## amorphous In-Ga-Zn oxide (In:Ga:Zn = 2:1:3), Zn atom (bonded to 5 O; 3.17 Å from the defect) at two interstitial H from a split H2 (charge 0; as one H on metal and a hydroxyl; the metals nearest to either H are Zn at 1.7 Å, Zn at 1.8 Å, Zn at 2.2 Å, In at 2.6 Å and In at 2.8 Å)
HSE06 on r2SCAN geometries results
remark: such values missed their lab check; a learned potential made the glass
⁶⁷Zn NMR quadrupolar coupling parameter C_Q: -21.7 MHz

## initially clean W(110) carrying 7.1 Cl per square nanometre, one impact of a neutral 25 eV Ar atom, incident along the normal, aimed at a point 0.1 Å from the highest atom, which is Cl, on a line that passes 0.08 Å from Cl 1.9 Å above the top and 1.30 Å from W 0.1 Å below the top, slab at 0 K, depths below the host's highest atom, negative above it
r2SCAN molecular dynamics results
remark: one trajectory, not a mean
kinetic energy of the substrate at t = 233.1 fs: 11.84 eV
kinetic energy of the substrate at t = 440.7 fs: 6.86 eV

## zircon (ZrSiO4), N_O–Al_Si center, most stable geometry for each charge state
DFT-HSE06 results
remark: the supercell may bias an open shell's anisotropy; not checked against measurements
lowest principal value of the elastic dipole tensor for q = +3, E_F = E_VBM (positive = expansive): 2.0 eV
elastic dipole P_mid (intermediate eigenvalue, positive for outward expansion of the crystal), charge +3, E_F = VBM: 10.9 eV
largest principal value of the elastic dipole tensor in charge state +3 with the Fermi level at the VBM (positive for lattice expansion): 20.7 eV

## gas-phase dissociation SbCl3(NMe3) → SbCl2(NMe3) + Cl
ωB97M-V//ωB97X-D3(BJ) results
remark: not checked against measurements
D_0: 3.48 eV

## fluorinated (001) surface of monoclinic HfO2 with a bridging F coverage of 7.6 nm⁻², C atom (bonded to H, 2 C and Ru; one of 7 alike) of intact adsorbed Ru(EtCp)2, θ = 0.95 nm⁻²
r2SCAN ΔSCF on r2SCAN+rVV10 geometries results
remark: its lab check passed, but had no case like this; one of several forms of this termination; the surface is metastable, as it has a lower form
E_B(C 1s) (adsorbate-free surface E_vac = 0, calibrated to one experimental line): 289.93 eV

## corundum (Al2O3), H_i–Si_Al center, net magnetization 0 μB (q = +2), 1 μB (q = +1)
DFT-r2SCAN results
remark: it has rearranged away from the named sites; one charge is never the lowest (negative U); the pair isn't bound at some charges; from an extrapolated curve; such values missed their lab check
structural relaxation energy of the q = +1 state from the atomic positions of the q = +2 state: 4.19 eV

## bixbyite In2O3 (Ia-3), Os on In's site, charge +2, spin 3/2, on the In site with 6 O at a mean 2.18 Å, about S6 symmetry, nucleus: Os with 6 O at 1.97 to 1.98 Å, part of the defect and with the most spin
PBEsol on HSE06 geometries results
remark: transition-metal guests' couplings missed their lab check; the orbital term is left out, and may be large; the isotropic part lacks core polarization
¹⁸⁹Os anisotropic hyperfine parameter b (A_∥ = a + 2b): 3.04 MHz

## OH-terminated amorphous SiO2 (4.1 OH nm⁻²), band of the Si-O stretch of OH bonded to Si (mixed with the bend of OH bonded to Si; the highest in wavenumber of 3 such; one mode per cell) at the reacting site after the step O-SiHCl2* + H2O → O-SiHCl(OH)* + HCl (earlier: SiHCl3 binds at O-H and loses Cl as HCl), 1.5 nm² surface cell
r2SCAN+rVV10 results
remark: not checked against measurements; one small patch, and a learned potential made the glass; the product may have lower forms
out-of-plane IR intensity per cell: 22 km/mol